{"formula": "nitrided SiO2 on Si(001)", "case": "regular Si-Si bond with added NH (charge 0; 0.8 Å into the Si from the interface; nearest its centre are N at 0.0 Å, H at 1.0 Å and Si at 1.7 Å) in a stack", "xc": "PBEsol on HSE06 geometries", "remark": "atoms' shifts narrowly missed their lab check; one small model of the interface", "initial-state Si 2p XPS shift produced by the defect at a single atomic site 4.0 Å from its center [eV]": 0.03, "initial-state O 1s XPS shift produced by the defect at a single atomic site 4.0 Å from its center [eV]": 0.05, "initial-state N 1s XPS shift produced by the defect at a single atomic site 4.2 Å from its center [eV]": 0.01, "initial-state Si 2p XPS shift produced by the defect at a single atomic site 4.2 Å from its center [eV]": 0.01, "initial-state O 1s XPS shift produced by the defect at a single atomic site 4.2 Å from its center [eV]": -0.02}